{"formula": "chlorine-terminated Ge(110) surface", "case": "neutral S atom on Ge's site, A = 1.36 nm² per surface cell", "xc": "rev-vdW-DF2//r2SCAN+rVV10", "remark": "r2SCAN+rVV10 missed its lab check; includes a rearrangement of the surface; includes the strain of a crowded layer", "segregation energy from the sixth atomic layer to the second atomic layer (negative if favourable) [eV]": -1.23, "segregation energy from the sixth atomic layer to the fourth atomic layer (negative if favourable) [eV]": -0.19}